{"compound": "cubic CsIO3", "space_group": "I-43m, No. 217", "method": "r²SCAN+rVV10", "net magnetic moment μ [μB per atom]": 0.00}
{"compound": "orthorhombic ThMoB4", "space_group": "Cmmm, No. 65", "method": "DFT (r2SCAN)", "spin polarization of the current (negative for minority spin) [%]": -11, "ωp,min over all directions [eV]": 2.16, "maximum plasma frequency over all directions [eV]": 3.29, "ρλ product [10⁻¹⁶ Ω m²]": 22.6, "best-axis resistivity scaling figure of merit ρ0 × λ [10⁻¹⁶ Ω m²]": 16.5, "product of bulk resistivity and mean free path along the least favourable axis [10⁻¹⁶ Ω m²]": 36.3}
{"compound": "trigonal Hg3As4O12", "space_group": "P-31m, No. 162", "method": "r²SCAN+rVV10", "largest principal effective mass of holes [m0]": 1.97, "splitting between the top two valence bands at the VBM [eV]": 0.45, "smallest splitting between the lowest and next conduction bands near the conduction band minimum [eV]": 2.01, "closest approach in energy of the top valence band to the next lower band around the VBM [eV]": 0.35, "splitting between the spin-up and spin-down conduction band minima [eV]": 0.00, "energy separation between the VBM and the opposite-spin valence band edge [eV]": 0.00}
{"compound": "orthorhombic TiIrSi", "space_group": "Pnma, No. 62", "method": "DFT (r2SCAN)", "atomic volume [Å^3/atom]": 14.5}
{"compound": "monoclinic NaAuAs2I8", "space_group": "C2, No. 5", "method": "DFT (r2SCAN)", "calculated density [g/cm^3]": 4.79, "E_compound − E_competing phases [meV/atom]": 37, "cohesive energy [eV/atom]": 2.06}
{"compound": "hexagonal K3YBi2", "space_group": "P63mc, No. 186", "method": "r²SCAN+rVV10", "net magnetic moment μ [μB per atom]": 0.00}
{"compound": "orthorhombic K2SnSe3", "space_group": "Pnma, No. 62", "method": "r²SCAN+rVV10", "calculated density [g/cm^3]": 3.84, "cohesive energy [eV/atom]": 3.26, "experiment": "K2SnSe3 (triclinic, P-1): density 3.53 g/cm³ (single crystal, calculated from X-ray cell)"}
{"compound": "cubic Rb2SiH6", "space_group": "Fm-3m, No. 225", "method": "G0W0 with spin-orbit coupling", "computed band gap [eV]": 4.85}
{"compound": "PbS", "space_group": "Pnma", "method": "r²SCAN+rVV10", "frequency of the lowest-lying optical mode [cm-1]": 14, "highest Γ-point phonon frequency including LO–TO splitting [cm-1]": 262}
{"compound": "Cu2ZrBr3Cl3", "space_group": "R3", "method": "r²SCAN+D4", "atomic volume [Å^3/atom]": 25.2}
{"compound": "Os2MnAl", "space_group": "Fm-3m", "method": "DFT (r2SCAN)", "atomic volume [Å^3/atom]": 13.2}
{"compound": "trigonal Pb2Sn", "space_group": "P-3m1, No. 164", "method": "DFT (r2SCAN)", "net magnetic moment μ [μB per atom]": 0.00}